Computed values

compound  symmetry  system  method  remark  ω_max(Γ) [1/cm]
KMn3O6  C2/m  -  CHGNet 0.3.0 (machine-learned potential)  without LO-TO splitting  531
C3H3N3S3  P-1  at 1 GPa  rVV10  without LO-TO splitting  3212